First-principles data

## Ti-Fe-Pd compound Ti3Fe2Pd, (110)-cut slab, ≈8-Å-thick layer with the outermost Fe substituted by Ru, indices in the ordered crystal's lattice basis
r2SCAN results
density of states within about 0.2 eV of the Fermi level: 0.768 states/eV per atom

## ordered Sn0.5Ge0.5Sb2Te4, Bi_Te (site 1 of 4) in a sheet, substituted fraction x = 1/16
r2SCAN results
theoretical widest gap near the Fermi level: 0.472 eV
theoretical gap between filled and empty levels: 0.000 eV

## tetragonal francium thallium chloride (FrTl2Cl3) (I4/mmm), Tl_Fr^{×}, periodic cell with 30 atoms
DD-PBE0 results
theoretical widest gap near the Fermi level: 5.165 eV
theoretical gap between filled and empty levels: 5.165 eV

## TaVO5 (P4/n), (100) surface, 10.2 Å film
r2SCAN results
remark: doubtful: the cell's symmetry or starting geometry may have kept it from a lower structure
theoretical band gap: 1.73 eV

## cubic vanadium aluminum germanide (V6AlGe) (Pm-3), As_Ge, substituted fraction x = 1/4
BEEF-vdW results
density of states within about 0.4 eV of the Fermi level: 1.360 states/eV per atom
spin polarisation near the Fermi level: -5.69 %
net spin moment of the cell: 4.445 μB
largest spin moment on one atom: 0.156 μB

## tetragonal Sc-Zr-Ru compound ScZr5Ru4 (P4/mmm), Na_Zr (site 3 of 3), substituted fraction x = 1/20
OFR2 results
density of states within about 0.4 eV of the Fermi level: 0.739 states/eV per atom

## rhombohedral zirconium zinc nitride (Zr2ZnN) (R-3m), Hf_Zr, substituted fraction x = 1/14
HSE12s results
density of states within about 0.4 eV of the Fermi level: 0.364 states/eV per atom

## tetragonal ytterbium silver silicide (YbAg2Si2) (I4/mmm), (100) surface, 6.2 Å thick layer
r2SCAN results
surface energy: 1.32 J/m²

## tetragonal Y-Cu-Zn compound Y3CuZn2 (P4/mmm)
WC results
density of states within about 0.4 eV of the Fermi level: 0.880 states/eV per atom

## rhombohedral tantalum ruthenium cobalt silicide (Ta2RuCoSi2) (R-3m), (11-20) surface, 3.9 Å thick layer
r²SCAN+rVV10 results
surface energy: 2.27 J/m²

## Hf5Zr3C8 (P3m1), neutral Zr vacancy (site 2 of 3), 48-atom cell, from the pure elements
HSE06 results
remark: doubtful: it includes the strain energy of another functional's geometry
formation energy: 8.56 eV

## KNaGdTaO5 (P4/nmm), (100) surface, 5.6 Å film
HISS results
largest spin moment on one atom: 6.903 μB